First-principles data

An In atom (bonded to 5 O; to 6 O without the defect; 2.48 Å from the defect) at an O vacancy (charge +2; the missing O was bonded to 3 In and 1 Ga; nearest metals Ga at 1.9 Å, In at 2.3 Å, In at 2.5 Å, In at 2.5 Å and In at 3.4 Å) in indium gallium oxide (amorphous, 3 In per 1 Ga) was studied in LAK on r²SCAN geometries (remark: such values missed their lab check, which had only other elements; a learned potential made the glass; includes a lasting rearrangement of the glass), where its ¹¹⁵In C_Q equals -138 MHz.
Within HSE06 on r²SCAN geometries, an In atom (bonded to 6 O; 3.91 Å from the defect) at interstitial H (charge -1; as H on metal; nearest metals In at 1.8 Å, Ga at 2.6 Å, Zn at 2.7 Å, Zn at 2.7 Å and In at 2.7 Å) in amorphous InGaZnO_x (In/Ga/Zn molar ratio 2/1/1) (remark: such values missed their lab check, which had only other elements; a learned potential made the glass; usually not the lowest form at this charge; includes a lasting rearrangement of the glass) is found to have a ¹¹⁵In C_Q of -180 MHz.
Within HSE06 on r²SCAN geometries, an In atom (neighbours O at 2.11, 2.18, 2.18, 2.39, 2.40 and 2.44 Å; nearest metal Zn at 3.06 Å; 2.57 Å from the defect) at an O vacancy (charge +2; the missing O was bonded to 2 In, 1 Ga and 1 Zn; nearest metals Ga at 2.1 Å, Zn at 2.4 Å, In at 2.4 Å, In at 2.6 Å and Ga at 3.2 Å) in amorphous InGaZnO_x (In/Ga/Zn molar ratio 2/1/2) (remark: such values missed their lab check, which had only other elements; a learned potential made the glass) is found to have a ¹¹⁵In C_Q of -286 MHz and an EFG asymmetry parameter η of 0.70.
Within r²SCAN, an In atom (bonded to 5 O; 3.15 Å from the defect) at interstitial H (charge +1; as a hydroxyl; nearest metals In at 2.5 Å, In at 2.6 Å, In at 2.8 Å, In at 2.9 Å and In at 2.9 Å) in amorphous InGaZnO_x (In/Ga/Zn molar ratio 10/1/1) (remark: such values missed their lab check, which had only other elements; a learned potential made the glass; the structure isn't a minimum in HSE06; includes a lasting rearrangement of the glass) is found to have a ¹¹⁵In C_Q of 162 MHz and an EFG asymmetry parameter η of 0.58.
Within HSE06 on r²SCAN geometries, an In atom (bonded to 5 O and 1 H; to 6 O without the defect; 1.85 Å from the defect) at an O vacancy holding two H (charge +2; as one H on metal and a hydroxyl; the missing O was bonded to 3 In and 1 Zn; nearest metals Zn at 2.1 Å, In at 2.1 Å, In at 2.2 Å, In at 2.7 Å and Zn at 2.8 Å) in indium zinc oxide (amorphous, 1 In per 3 Zn) (remark: such values missed their lab check, which had only other elements; a learned potential made the glass) is found to have a ¹¹⁵In C_Q of -241 MHz.
An In atom (bonded to 6 O; 3.39 Å from the defect) at interstitial H (charge -1; as H on metal; nearest metals In at 1.8 Å, In at 2.3 Å, In at 2.5 Å, In at 2.5 Å and In at 3.2 Å) in non-crystalline In₂O₃ was studied in HSE06 on r²SCAN geometries (remark: such values missed their lab check, which had only other elements; a learned potential made the glass; usually not the lowest form at this charge), where its ¹¹⁵In C_Q equals -321 MHz.
An In atom (bonded to 6 O at 2.10 to 2.21 Å) in amorphous InGaZnO_x (In/Ga/Zn molar ratio 4/2/3) (pristine, quenched model 4) was studied in r²SCAN (remark: such values missed their lab check, which had only other elements; a learned potential made the glass), where its ¹¹⁵In C_Q equals 116 MHz and its EFG asymmetry parameter η equals 0.58.
Within HSE06 on r²SCAN geometries, an In atom (bonded to 5 O; 3.25 Å from the defect) at an O vacancy (charge 0; the missing O was bonded to 2 In and 1 Ga; nearest metals In at 1.5 Å, In at 2.0 Å, Ga at 2.9 Å, Ga at 3.2 Å and In at 3.2 Å) in amorphous InGaZnO4 of low density (5.53 g/cm³) (remark: such values missed their lab check, which had only other elements; a learned potential made the glass) is found to have a ¹¹⁵In C_Q of -52 MHz.
Within LAK on r²SCAN geometries, an In atom (bonded to 5 O; 3.95 Å from the defect) at interstitial H (charge -1; as a hydroxyl; nearest metals Ga at 2.5 Å, In at 2.8 Å, Zn at 2.8 Å, Zn at 3.2 Å and Ga at 3.3 Å) in amorphous InGaZnO_x (In/Ga/Zn molar ratio 3/1/2) (remark: such values missed their lab check, which had only other elements; a learned potential made the glass; it may ionize in a larger cell; metals trap two of the electrons, and in HSE06 such forms are almost never as stable as charge +1) is found to have a ¹¹⁵In C_Q of 162 MHz.
Within r²SCAN, an In atom (bonded to 5 O; 2.87 Å from the defect) at interstitial H (charge +1; as a hydroxyl; nearest metals Zn at 2.2 Å, Ga at 2.4 Å, In at 2.5 Å, In at 2.8 Å and In at 2.9 Å) in amorphous InGaZnO_x (In/Ga/Zn molar ratio 5/1/3) (remark: such values missed their lab check, which had only other elements; a learned potential made the glass) is found to have a ¹¹⁵In C_Q of 271 MHz and an EFG asymmetry parameter η of 0.50.
An In atom (bonded to 5 O; 2.61 Å from the defect) at an O vacancy holding two H (charge +2; as one H on metal and a hydroxyl; the missing O was bonded to 3 In and 1 Ga; nearest metals Ga at 1.7 Å, In at 2.3 Å, In at 2.6 Å, In at 2.9 Å and In at 3.3 Å) in amorphous InGaZnO_x (In/Ga/Zn molar ratio 3/1/1) was studied in HSE06 on r²SCAN geometries (remark: such values missed their lab check, which had only other elements; a learned potential made the glass), where its ¹¹⁵In C_Q equals -308 MHz.
Within HSE06 on r²SCAN geometries, an In atom (bonded to 6 O; 3.90 Å from the defect) at interstitial H (charge -1; as H on metal; nearest metals In at 1.7 Å, In at 1.9 Å, In at 2.7 Å, In at 2.8 Å and In at 3.4 Å) in indium zinc oxide (amorphous, 1 In per 1 Zn) (remark: such values missed their lab check, which had only other elements; a learned potential made the glass; usually not the lowest form at this charge) is found to have a ¹¹⁵In C_Q of -190 MHz.
An In atom (bonded to 5 O and 1 H; to 6 O without the defect; 1.89 Å from the defect) at an O vacancy holding one H (charge -1; as H on metal; the missing O was bonded to 3 In and 1 Ga; nearest metals In at 1.6 Å, In at 1.7 Å, In at 2.5 Å, In at 3.3 Å and In at 3.4 Å) in amorphous InGaZnO_x (In/Ga/Zn molar ratio 4/1/1) was studied in HSE06 on r²SCAN geometries (remark: such values missed their lab check, which had only other elements; a learned potential made the glass; it may ionize in a larger cell; metals trap two of the electrons, and in HSE06 such forms are almost never as stable as charge +1), where its ¹¹⁵In C_Q equals 126 MHz.
An In atom (bonded to 6 O; 3.92 Å from the defect) at an O vacancy holding one H (charge -1; as H on metal; the missing O was bonded to 3 In and 1 Zn; nearest metals Zn at 1.9 Å, In at 2.2 Å, In at 2.6 Å, In at 3.1 Å and Zn at 3.7 Å) in amorphous InGaZnO_x (In/Ga/Zn molar ratio 1/1/2) was studied in r²SCAN (remark: such values missed their lab check, which had only other elements; a learned potential made the glass; metals trap two of the electrons, and in HSE06 such forms are almost never as stable as charge +1; includes a lasting rearrangement of the glass), where its ¹¹⁵In C_Q equals 166 MHz and its EFG asymmetry parameter η equals 0.73.
Within r²SCAN with semicore states, an In atom (bonded to 6 O at 2.12 to 2.31 Å) in amorphous In-Zn oxide (In:Zn = 5:1) (defect-free, quenched sample 2) (remark: such values missed their lab check, which had only other elements; a learned potential made the glass) is found to have a ¹¹⁵In C_Q of -98 MHz.
Within HSE06 on r²SCAN geometries, an In atom (bonded to 5 O; 2.79 Å from the defect) at interstitial H (charge +1; as a hydroxyl; nearest metals Zn at 2.5 Å, In at 2.5 Å, Zn at 2.8 Å, In at 2.8 Å and Zn at 2.8 Å) in amorphous InGaZnO_x (In/Ga/Zn molar ratio 1/3/6) (remark: such values missed their lab check, which had only other elements; a learned potential made the glass) is found to have a ¹¹⁵In C_Q of 141 MHz.
An In atom (bonded to 5 O and 1 H; to 5 O without the defect; 2.21 Å from the defect) at an O vacancy holding one H (charge -1; as H on metal; the missing O was bonded to 1 In, 1 Ga and 1 Zn; nearest metals Ga at 2.0 Å, In at 2.1 Å, Zn at 2.4 Å, In at 3.2 Å and Zn at 3.5 Å) in amorphous InGaZnO_x (In/Ga/Zn molar ratio 1/1/4) was studied in LAK on r²SCAN geometries (remark: such values missed their lab check, which had only other elements; a learned potential made the glass; it may ionize in a larger cell; metals trap two of the electrons, and in HSE06 such forms are almost never as stable as charge +1), where its ¹¹⁵In C_Q equals -264 MHz.
An In atom (neighbours O at 2.16, 2.18, 2.19 and 2.25 Å; H at 1.78 Å; nearest metal Ga at 2.93 Å; 1.78 Å from the defect) at an O vacancy holding two H (charge 0; as two H on metals; the missing O was bonded to 2 In and 1 Zn; nearest metals In at 2.0 Å, Zn at 2.3 Å, In at 2.4 Å, Ga at 2.8 Å and Ga at 3.4 Å) in amorphous InGaZnO_x (In/Ga/Zn molar ratio 3/2/1) was studied in HSE06 on r²SCAN geometries (remark: such values missed their lab check, which had only other elements; a learned potential made the glass), where its ¹¹⁵In C_Q equals -296 MHz and its EFG asymmetry parameter η equals 0.38.
Within LAK on r²SCAN geometries, an In atom (bonded to 5 O at 2.06 to 2.54 Å) in indium zinc oxide (amorphous, 1 In per 5 Zn) (pristine, quenched model 2) (remark: such values missed their lab check, which had only other elements; a learned potential made the glass) is found to have a ¹¹⁵In C_Q of 116 MHz.